Crystal & Symmetry & System & Functional & Remark & Result & measured \\
\hline
VTiHfN$_3$ & P3m1, no. 156 & ε$_{biax}$ = -1.6% in the (0001) plane & r²SCAN & - & density of states within about 0.2 eV of the Fermi energy 0.473 states/eV per atom; strain energy E$_s$ 7.438 meV per atom; mean in-plane normal stress in the tension-positive convention -7.830 GPa & - \\
Rh$_2$CaSrGe$_2$ & P4mm, no. 99 & - & SCAN & doubtful: it includes the strain energy of another functional's geometry & ΔE$_f$ -0.83 eV per atom & - \\
Sn$_3$GeC$_4$ & Amm2, no. 38 & - & SOGGA11 & - & highest Γ-point phonon frequency of the simulation cell 724.4 cm-1; ΔE$_{mix}$ vs. P42/mnm GeC and P42/mnm SnC 44.42 meV per atom & - \\
SnZnS$_2$ & C2/m, no. 12 & - & PET-OMat-S (machine-learned potential) & - & V/N 21.1 Å^3/atom & - \\
Ga3BN4 & P-43m & - & mBEEF & - & V/N 9.8 Å^3/atom & - \\
molybdenum diboride & Pmmn, no. 59 & - & r²SCAN & - & bulk resistivity at room temperature 13.4 μΩ-cm & MoB2 (hexagonal, P6/mmm): resistivity 45 μΩ cm \\
SnSi$_3$ & Cm, no. 8 & ε$_{biax}$ = -1.5% in the (001) plane & HSE & without LO-TO splitting & highest phonon wavenumber at q = 0 (without LO–TO splitting) 513 cm-1 & - \\
Mo$_2$VTi$_2$ & R$\bar{3}$m, no. 166 & - & MACE-MPA-0 (machine-learned potential) & - & ΔE$_f$ -0.07 eV per atom & - \\
AgCu2PSe4 & I-42m & - & r²SCAN+D4+SOC & - & harmonic mean of the directional hole effective masses 0.191 m0 & - \\
CuCs$_4$Br$_3$ & Cmmm, no. 65 & - & GGA-PBEsol & - & electron effective mass 0.60 m0 & - \\
AuAgBa$_2$P$_2$ & P$\bar{6}$m2, no. 187 & in the unit cell of Ba$_2$AgAuAs$_2$ & HSE & - & density of states within about 0.2 eV of the Fermi energy 0.017 states/eV per atom & - \\
CaSrS$_2$O$_8$ & R$\bar{3}$, no. 148 & - & GGA-PBEsol & - & Debye temperature (elastic) 391.9 K & - \\
Zn$_2$MgSrGe$_2$ & P$\bar{3}$m1, no. 164 & ε$_{biax}$ = -0.8% in the (0001) plane & PET-MAD-S 1.6 (machine-learned potential) & - & strain energy E$_s$ 1.136 meV per atom; mean in-plane normal stress in the tension-positive convention -1.120 GPa & - \\
Al2InGa & No. 123 & - & r²SCAN & - & ΔE$_f$ 0.16 eV per atom & - \\
KMgAuSe2 & P2/c & - & r²SCAN & - & unit cell dimension a 7.339 Å; cell parameter along the b axis 5.657 Å; c-axis lattice parameter 6.932 Å; volumetric mass density 5.007 g/cm3; mean NN distance 2.651 Å; conventional unit cell angle β 105.4 deg & - \\
PdSrO$_3$ & P6$_3$22, no. 182 & - & rMS-RPBEl & - & V/N 15.8 Å^3/atom & - \\